Calculated properties

formula  space group  case  method  calculated band-gap energy [eV]
Ga3NAs2  P3m1  (11-20) surface, 3.7 Å film  PBEsol+D3(BJ)  2.10